First-principles data

crystal & space group & system & method & remark & result \\
\hline
W & Im$\bar{3}$m & ordered substitutional alloy with Al occupying 1/16 of the W sites, neutral W15Al cell of symmetry Pm-3m, in tension along [100], other stresses relaxed & r2SCAN & - & strain energy (at 1% tensile strain) 2.0 meV/atom; strain energy (at 2.5% tensile strain) 11.7 meV/atom; strain energy (at 5% tensile strain) 43.4 meV/atom; strain energy (at 7.5% tensile strain) 90.4 meV/atom; strain energy (at 10% tensile strain) 146.7 meV/atom; strain energy (at 12.5% tensile strain) 207.8 meV/atom \\
the reaction Ru(hfac)2(CO)2(g) + 7/2 O2(g) → Ru(s) + 5 CF2O(g) + CO2(g) + 6 CO(g) + 2 HF(g) & - & hfac: hexafluoroacetylacetonate & optB88-vdW//rev-vdW-DF2 & this method missed its lab check, putting depositions too far uphill & electronic reaction energy -7.81 eV; reaction free energy with each gas at 1 bar (200 °C) -15.94 eV; reaction free energy with each gas at 1 bar (300 °C) -17.50 eV; reaction free energy with each gas at 1 bar (400 °C) -19.05 eV \\
(010) surface of fluorinated β-Ga$_{2}$O$_{3}$, 11.6 F atoms/nm² & - & ligand transfer F* + AlCl(CH3)2 → Cl* + AlF(CH3)2, which hands Cl to a top Ga atom (originally bonded to 3 F and 2 O), 1.37 nm² cell & RPBE//r²SCAN+rVV10 & not checked against measurements; the ligand ends on another atom; the surface is metastable, as it has a lower form & reaction energy (from the separated reactants to the separated products) -0.42 eV; desorption energy of the gaseous product 0.35 eV \\
interstitial O near the a-Hf$_{0.5}$Zr$_{0.5}$O$_{2}$/a-SiO$_{2}$ interface & - & 4.0 Å into the amorphous Hf0.5Zr0.5O2 from interface 1, bonded to 3 Hf + 1 O at charge +2, bonded to 1 Hf + 1 Si at charge -2 & HISS & one site in one model; a metastable level in HSE06; the glass itself may hold the carrier; includes a wider rearrangement of the stack; the defect moves or rebonds away from this site; not converged with the cell's size; the same calculation in HSE06 missed its lab check & transition level above valence band of amorphous Hf0.5Zr0.5O2 (+1/0) 0.47 eV \\
Sn & I4$_{1}$/amd & white-tin-type structure, in shear on (110) along [001], other stresses relaxed & r2SCAN & past the first instability in r2SCAN & shortest Sn-Sn distance (among the unstrained crystal's neighbours, at the highest stress) 3.05 Å; longest Sn-Sn distance (among the unstrained crystal's neighbours, at the highest stress) 3.19 Å \\
a bilayer of H-WSTe (Te-W-S from the bottom) on H-WSTe (S-W-Te from the bottom) midway between AbA BaB and AbA CbC stacking & - & sites lettered from the bottom, anions in capitals & LDA & not checked against measurements & energy relative to AbA BaB stacking 52.26 meV per unit cell; interlayer spacing between the facing atomic planes 3.695 Å \\
diamond cubic Si & - & selenium–zinc complex (SeSi–ZnSi), charge +1, spin 1/2, about Cs symmetry, nucleus: Si with 4 Si at 2.36 to 2.37 Å, 3.82 Å from the atom with the most spin, mean of 2 alike & r²SCAN on HSE06 geometries & probably depends on the cell's size & net spin on the atom (in its Voronoi cell) 0.026 electrons \\
hexagonal MoTe$_{2}$ & - & molybdenum-site palladium (PdMo) & r²SCAN+rVV10 & - & distance from the Pd atom to its nearest neighbour, Te (charge +2) 2.68 Å; displacement of the Pd atom from the lattice site (charge +2) 0.27 Å; distance from the Pd atom to its nearest neighbour, Te (charge +1) 2.68 Å; displacement of the Pd atom from the lattice site (charge +1) 0.25 Å \\
GaAlSb2 & P-4m2 & Ag on Ga's site, an ordered alloy & r²SCAN+rVV10 & - & distance from the Ag atom to its nearest neighbour, Sb (charge 0) 2.67 Å; displacement of the Ag atom from the lattice site (charge 0) 0.02 Å; distance from the Ag atom to its nearest neighbour, Sb (charge -1) 2.67 Å; displacement of the Ag atom from the lattice site (charge -1) 0.01 Å; distance from the Ag atom to its nearest neighbour, Sb (charge -2) 2.67 Å; displacement of the Ag atom from the lattice site (charge -2) 0.02 Å \\
ScAl$_{7}$N$_{8}$ & Cm & tungsten interstitial (W$_{i}$), an ordered alloy, in the growth that favours it most, with chemical potentials relative to the elements of 0 eV for W & r²SCAN with HSE06 band edges & a lower state may be missing; an unsure finite-size correction; not checked against measurements & formation energy with Fermi level at valence band top (charge -4) 30.81 eV \\
amorphous Ga-Zn oxide (Ga:Zn = 1:1) & - & O atom (bonded to 1 Ga and 2 Zn; 2.54 Å from the defect) at interstitial H (charge -1; as H on metal; nearest metals Zn at 1.7 Å, Zn at 1.8 Å, Zn at 2.3 Å, Zn at 2.4 Å and Zn at 2.7 Å) & r2SCAN & such values missed their lab check; a learned potential made the glass; usually not the lowest form at this charge; includes a lasting rearrangement of the glass & quadrupole coupling C_Q of ¹⁷O -4.56 MHz; field-gradient asymmetry η 0.86 \\
amorphous In-Ga-Zn-O (In:Ga:Zn = 2:1:1) & - & O atom (bonded to 3 In and 1 Ga; 3.79 Å from the defect) at interstitial H (charge +1; as a hydroxyl; nearest metals In at 2.5 Å, In at 2.5 Å, Ga at 2.5 Å, Ga at 2.5 Å and In at 2.9 Å) & r2SCAN & not checked against measurements; a learned potential made the glass; without the cell's charged background, about 0.2 eV higher per unit of positive charge; with the core hole its sign may differ & initial-state O 1s binding-energy shift (relative to its element's mean in the defect-free film) 0.16 eV; initial-state O 1s binding-energy shift (relative to the same atom without the defect) 0.09 eV \\
surface step Mo(C$_{6}$H$_{6}$)$_{2}$* → Mo(cyclo[CCHCHCHCHCH])(C$_{6}$H$_{6}$)* + H* on an Mo(321) surface pre-dosed with 1.2 C$_{6}$H$_{6}$ per nm² & - & 1.67 nm² cell & harmonic transition-state theory on r²SCAN+rVV10//rev-vdW-DF2 & the same calculation in rev-vdW-DF2 missed its lab check on clean surfaces' barriers; DFT didn't follow the whole path; may be too fast, as any rise to the separated fragments isn't counted & log10 of the reaction probability per collision from the gas (300 °C, if the layer doesn't block it) 0.0 \\
dissociation of adsorbed W(CH$_{3}$)$_{6}$ into adsorbed W(CH$_{3}$)$_{5}$ and CH$_{3}$ on the Si-terminated (112) surface of tetragonal WSi$_{2}$ carrying 14.5 Si adatoms per nm² & - & 1.24 nm² cell & RPBE//rev-vdW-DF2 & the search may have missed a lower arrangement of the layer; it binds differently on the clean surface & energy of the transition state less that on the clean surface, both relative to the gas 0.52 eV \\
dissociation of adsorbed AlH$_{2}$(Me-amd) into adsorbed AlH$_{2}$ and adsorbed Me-amd on Al/Ir-terminated IrAl(110) & - & Me-amd: N,N'-dimethylacetamidinate & harmonic transition-state theory on RPBE//rev-vdW-DF2 & the barrier may be far too high, as the path may not begin at the reactant's lowest pose; DFT didn't follow the whole path & log10 of the reaction probability per collision from the gas (300 °C) -2.1 \\
amorphous InGaZnO4 (cooled at 270 K/ps) & - & Zn atom (bonded to 4 O; 3.58 Å from the defect) at an O vacancy with one H 2.7 Å away (charge -1; as H on metal; the missing O was bonded to 1 In, 1 Ga and 1 Zn; the metals nearest to the vacant site are In at 1.3 Å, Ga at 1.6 Å, Zn at 2.7 Å, In at 3.1 Å and Ga at 3.4 Å) & HSE06 on r²SCAN geometries & such values missed their lab check; a learned potential made the glass; metals trap two of the electrons, and in HSE06 such forms are almost never as stable as charge +1 & quadrupole coupling C_Q of ⁶⁷Zn 26.3 MHz \\
HfZrO$_{4}$ & Pc & nitrogen–tungsten complex (NO–WHf), an ordered alloy, in its lowest form at each charge & r2SCAN & not checked against measurements & relaxation volume (charge 0) 1.8 Å³ \\
a single Sn adatom on Ir(100) & - & - & transition-state theory on RPBE with r²SCAN+rVV10's prefactor & the same calculation in r2SCAN+rVV10 missed its lab check on barriers & rate per path of hopping in the easiest direction (25 °C) 100 s⁻¹; rate per path of hopping in the easiest direction (100 °C) 13000 s⁻¹; rate per path of hopping in the easiest direction (250 °C) 3.1e+06 s⁻¹; rate per path of hopping in the easiest direction (400 °C) 6.4e+07 s⁻¹ \\
polar orthorhombic (Pca21) HfO2 with Y on 9.38% of the cation sites and V on 9.38% of the cation sites & - & stress-free, one quasi-random Hf26Y3V3O64 cell, uniform polarization reversal with oxygen crossing the cation planes, through Pbcm & PBEsol & the same calculation in r2SCAN+rVV10 missed its lab check; real films switch at far lower fields & intrinsic coercive field from the path's steepest slope (forward) 14.0 MV/cm; intrinsic coercive field from the path's steepest slope (backward) 13.8 MV/cm \\
dissociation of adsorbed NHNH into 2 adsorbed NH on Pt(111) & - & - & optB88-vdW//rev-vdW-DF2 & the same calculation in rev-vdW-DF2 missed its lab check & activation barrier from the adsorbed reactant 1.44 eV; energy of the transition state relative to the gas-phase reactant -0.07 eV \\
silicon dangling-bond defect with one germanium, one oxygen and one silicon neighbor close to the interface of SiO$_{2}$ on Si$_{0.5}$Ge$_{0.5}$(001) strained to the silicon lattice constant & - & 0.7 Å into the Si0.5Ge0.5 from interface 2, total charge 0, reaction: Si-H + HF → Si-F + H2 & r²SCAN + transition-state theory with a kT/h prefactor & one path at one site in one model; not checked against measurements & log10 of the zero-point-corrected forward rate per second (at 125 °C) -0.8; log10 of the zero-point-corrected forward rate per second (at 400 °C) 5.0 \\
hydroxyl-terminated α-Al$_{2}$O$_{3}$(1$\bar{1}$02) (4.1 terminal + 4.1 bridging OH per nm²) & - & ordered monolayer of the silanetriol C18H40O3Si (O-H* + R-Si(OH)3 → O-Si(OH)2R* + H2O, R = octadecyl), 4.11 molecules per nm², 1 per cell & rev-vdW-DF2 & this kind of calculation missed its lab check; such changes were mostly too negative; the silanes aren't cross-linked & change in work function on coating (the step in the vacuum level, with no band bending) -0.14 eV \\
substrate-free (11$\bar{2}$0) slab of 8 cation planes cut from hexagonal La$_{2}$O$_{3}$ (space group P-3m1) & - & indexed on a 3.9 × 3.9 × 6.1 Å cell, with 4 H2O taken up on each face per 41 Å² cell & r²SCAN+rVV10 & not checked against measurements; some molecules are loosely bound and turn easily; sensitive to the arrangement of H & mean bond length of OH bound to 3 cations (at the face with the lower vacuum level) 2.50 Å; mean Bader charge of OH bound to 3 cations (at the face with the lower vacuum level) -0.74 e; mean bond length of OH bound to 4 cations (at the face with the lower vacuum level) 2.63 Å; mean Bader charge of OH bound to 4 cations (at the face with the lower vacuum level) -0.78 e; mean Bader charge of H2O bound to no cations (at the face with the lower vacuum level) -0.02 e; mean bond length of H2O bound to 1 cation (at the face with the lower vacuum level) 2.54 Å \\
bare TiC(100) surface & - & ordered monolayer of the phosphonic acid C6H7O3P (R-PO(OH)2 → RPO3H* + ½ H2, R = phenyl), 4.29 molecules per nm², 2 per cell & optB88-vdW on rev-vdW-DF2 geometries & not checked against measurements & reaction energy per molecule (from the uncoated surface and the gas, negative if favourable) -2.39 eV \\
oxygen-vacancy–nitrogen complex near the interface of a-SiO$_{2}$-capped β-Ga$_{2}$O$_{3}$($\bar{2}$01) & - & 1.0 Å into the β-Ga2O3 from interface 1 & TASK & one site in one model; a metastable level in HSE06; the same calculation in HSE06 missed its lab check & transition level above valence band of β-Ga2O3 (0/-1) 0.94 eV \\
NiSi & Pnma & Rh migration by the interstitial mechanism, axes b < a < c & RPBE on r²SCAN geometries & not checked against measurements & migration barrier (along [010]) 2.56 eV; migration barrier (within the (001) plane) 2.94 eV; upper bound on the migration barrier (in all three dimensions) 2.94 eV; solution energy at the highest saddle (against bulk Rh) 2.59 eV; energy of the true interstitial above the lowest form, where it takes a host atom's site 1.49 eV; migration barrier as a true interstitial, never resting on a host atom's site 1.47 eV \\
GaSb & F-43m & recoiling Ga atom, bonded to 4 Sb, 144-atom cell at 0 K, kicked along [-1 -0.72 0.65], 11° from pointing at a bonded neighbour, on a line that passes 0.5 Å from the Sb atom 2.6 Å ahead, one trajectory after a recoil of 15.7 eV & r²SCAN molecular dynamics & - & number of vacant Ga sites left 1; number of vacant Sb sites left 0.00; number of atoms left out of place (interstitial, shifted or on another element's site) 2; number of atoms that took a like atom's site 0.00; final distance of the struck atom from its site 2.9 Å \\
α-cristobalite SiO2(101) with 4.9 single silanols per nm² & - & band of the twist of CH2 bonded to C and O (the higher in wavenumber of 2 such; one mode per cell) at the reacting site after the step O-HfCl3* + glycol → O-HfCl2(OCH2CH2OH)* + HCl (earlier: HfCl4 binds at O-H and loses Cl as HCl), 1.6 nm² cell & r²SCAN+rVV10 & such values missed their lab check in r2SCAN+rVV10; the product may have lower forms & harmonic wavenumber 1296 cm-1 \\
Cr/AlN(10$\bar{1}$0) (single adatom, bare surface) & - & - & r²SCAN+rVV10 & - & distance to the nearest N atom (at its lowest site) 1.96 Å; height above the clean surface's outermost atom (at its lowest site) 1.75 Å; Bader charge (at its lowest site) 0.34 e; magnitude of its Hirshfeld spin moment (at its lowest site) 4.15 μB \\
bixbyite In$_{2}$O$_{3}$ & Ia$\bar{3}$ & indium-site vanadium, charge +1, spin 1/2, on the In site with 6 O at a mean 2.19 Å, about C2 symmetry, nucleus: In with 6 O at 2.17 to 2.27 Å, 3.78 Å from the atom with the most spin, mean of 2 alike & DD-PBE0 on HSE06 geometries & rough, as it's sensitive to the k-mesh; the isotropic part lacks core polarization & isotropic ¹¹⁵In hyperfine coupling a 7.97 MHz; axial ¹¹⁵In hyperfine coupling b (A∥ = a + 2b) 0.51 MHz \\
transition state for the gas-phase protolysis reaction Ta(CH$_{3}$O)Cl$_{4}$ + CH$_{3}$OH → Ta(CH$_{3}$O)$_{2}$Cl$_{3}$ + HCl & - & singlet path & ωB97X-D3(BJ) & - & Ta-Cl distance (breaking bond) 2.76 Å; Ta-Cl Mayer bond order (breaking bond) 0.40; H-O distance (breaking bond) 1.49 Å; H-O Mayer bond order (breaking bond) 0.18; Ta-O distance (forming bond) 1.98 Å; Ta-O Mayer bond order (forming bond) 0.85 \\
MoP & P$\bar{6}$m2 & isolated 3.02 nm thick (0001) slab, 19 atomic layers, both faces Mo-terminated, with 5.5 F atoms/nm² adsorbed in an ordered layer on the top face & RPBE on rescaled r²SCAN geometries & not checked against measurements & adsorption energy per F atom (against ½ F2, negative if bound, without zero-point energy) -3.75 eV \\